Formula	Symmetry	Method	Result	lab value
Co₂Nb₄O₁₃	P1̄	r2SCAN+U	density 4.67 g/cm^3	-
Li₂Y₃CuGe₃	P6̄m2	r²SCAN	density 5.27 g/cm^3; energy relative to competing phases 74 meV atom⁻¹; crystal binding energy relative to isolated atoms 4.18 eV atom⁻¹; N(EF) 0.19 per eV per atom	-
U₂RuC₂	I4/mmm	r²SCAN	density 13.41 g/cm^3; crystal binding energy relative to isolated atoms 6.82 eV atom⁻¹	-
La2AgIn	Fm-3m	r²SCAN	density 6.96 g/cm^3; energy relative to competing phases 18 meV atom⁻¹; crystal binding energy relative to isolated atoms 3.73 eV atom⁻¹; N(EF) 0.83 per eV per atom	-
ErCuS₂	P3m1	rev-vdW-DF2	density 6.20 g/cm^3; energy relative to competing phases 6 meV atom⁻¹	ErCuS2 (orthorhombic ErCuS2 type, P212121): density = 6 g/cm³ (X-ray density)
Lu₃SeSF₅	R3m	r2SCAN+rVV10	density 7.22 g/cm^3; energy relative to competing phases 59 meV atom⁻¹; crystal binding energy relative to isolated atoms 6.05 eV atom⁻¹	-
CsTaCl₆	P312	r²SCAN	density 2.89 g/cm^3; energy relative to competing phases 57 meV atom⁻¹; crystal binding energy relative to isolated atoms 3.86 eV atom⁻¹	-
MgZnPt₂O₆	R3	r²SCAN	density 8.84 g/cm^3; energy relative to competing phases 46 meV atom⁻¹; crystal binding energy relative to isolated atoms 4.45 eV atom⁻¹	-
CaNp2B6	P6/mmm	r²SCAN	density 8.92 g/cm^3; energy relative to competing phases 166 meV atom⁻¹; crystal binding energy relative to isolated atoms 5.67 eV atom⁻¹; N(EF) 0.52 per eV per atom	-
TiCu2Si2	I4/mmm	r2SCAN+rVV10	density 5.76 g/cm^3; energy relative to competing phases 70 meV atom⁻¹; N(EF) 0.22 per eV per atom	-
HB3O5	P21	r²SCAN	density 3.08 g/cm^3; energy relative to competing phases 83 meV atom⁻¹; crystal binding energy relative to isolated atoms 6.12 eV atom⁻¹	-
BaI₂O₆	C2/c	PBE	density 4.54 g/cm^3; energy relative to competing phases 26 meV atom⁻¹; crystal binding energy relative to isolated atoms 3.61 eV atom⁻¹	density = 5.23 g/cm³ (293 K)